Crystal, Space group, System, Method, Remark, Result
KTl2TaO4, Cm, -, SevenNet-0 (machine-learned potential), -, compression modulus 20 GPa
CuGePAs, R3m, -, r2SCAN, -, average DOS within approximately ±0.2 eV of the Fermi level 0.316 states/eV per atom; average band velocity magnitude at E_F 5.912 10⁵ m/s; direction-averaged Drude plasma frequency 3.966 eV; Drude plasma frequency for light polarized in the basal plane 4.447 eV; intraband plasma frequency ω_p (E ∥ c) 2.764 eV; ⟨ρλ⟩ (orientational average) 20.12 10⁻¹⁶ Ω m²
TaAlPt3, Cmcm, -, OFR2, -, E_f -0.78 eV/atom
Ti2Ta2Ru, I4/mmm, using the Ti2Mo2Ru cell parameters, rev-vdW-DF2, -, average DOS within approximately ±0.2 eV of the Fermi level 1.056 states/eV per atom
PbSi5C6, P31m, -, r2SCAN, without LO-TO splitting, highest Γ-point phonon frequency 894 cm⁻¹
HfAu4Al3, P4/mmm, -, r2SCAN, -, atomic volume 16.9 Å3/atom
WHfMo2S8, P-6m2, using the WTiMo2S8 cell parameters, r2SCAN, -, average DOS within approximately ±0.4 eV of the Fermi level 0.096 states/eV per atom
HfAuIn, F-43m, -, LDA, without LO-TO splitting, highest Γ-point phonon frequency 179 cm⁻¹
half-Heusler ZrCoAs, -, -, TASK, doubtful, electron band mass 2.14 m_e
HfTaIn4, P4/mmm, "(001) biaxial strain, ε = -2%", r2SCAN, -, lowest zone-center optical phonon frequency (negative if imaginary) 63.69 cm⁻¹
Fe2Pt, Cmmm, -, r2SCAN, -, E_f -0.22 eV/atom
Al4SnAs2Se, I-42m, -, PBEsol, doubtful, electron band mass 0.13 m_e